Simulation summary

MACE-MPA-0 (machine-learned potential) predicts that monoclinic GaIn2P3 [Cm] (P1 ordered phase) has an energy relative to the Imm2 ordering of 8.713 meV/atom.

PET-OMat-S (machine-learned potential) gives monoclinic AlGa2Sb3 [Cc] an energy relative to the Imm2 ordering of 0.008 meV/atom.